{"formula": "OH-terminated α-cristobalite SiO2(101) bearing 4.9 single Si–OH groups per square nanometer", "case": "O atom (in H5HfO3Si; bonded to Si and Hf) of the adsorbed product of the step Hf-O-H* + SiH3(NiPr2) → Hf-O-SiH3* + HNiPr2 (earlier: HfCl4 binds at O-H and loses Cl as HCl, then H2O replaces the grafted group's Cl with OH, releasing HCl (three times)), at a coverage of 0.61/nm²", "xc": "HSE06 ΔSCF on r2SCAN+rVV10 geometries", "remark": "its lab check passed, but had no case like this; the product may have lower forms", "O 1s core-electron binding energy (CEBE) from the adsorbate-free substrate's vacuum level on a scale anchored to one measured line [eV]": 537.09, "O 1s chemical shift referenced to the substrate's own O 1s line [eV]": -0.86}
{"formula": "the reaction RuH(PF3)2* → Ru(PF3)2* + H* on Al-terminated RuAl(100)", "xc": "optB88-vdW//rev-vdW-DF2", "remark": "the same calculation in rev-vdW-DF2 missed its lab check", "activation energy from the adsorbed reactant [eV]": 0.93}
{"formula": "gaseous SbO(OH)", "case": "name: hydroxooxoantimony", "xc": "binary-encounter-Bethe (BEB) theory on Hartree-Fock orbitals with an ωB97M-V threshold", "remark": "not checked against measurements", "total electron-impact ionization cross section at the peak [Å²]": 7.13, "electron energy at the ionization cross section maximum [eV]": 80}
{"formula": "elementary step Mo(CO)* → Mo* + CO* on the Si-terminated Mo3Si(110) slab", "xc": "r2SCAN+rVV10//rev-vdW-DF2", "remark": "this method puts whole depositions too far uphill", "reaction energy with each species adsorbed separately [eV]": 0.14}